According to MS1, RbScTe2 (R-3m, No. 166) has a volume of 35.1 Å³/atom.